Task: estimate the RPBE//rev-vdW-DF2 result for the reaction Rh(C2H4)2(Cp)* → Rh(cyclo[CCHCHCHCH])(C2H4)2* + H* on Rh(211) precovered with 15.7 H per nm² (1.78 nm² cell) (remark: any barrier to entering the layer is left out).
Answer: energy of the transition state relative to the gas-phase reactant 1.28 eV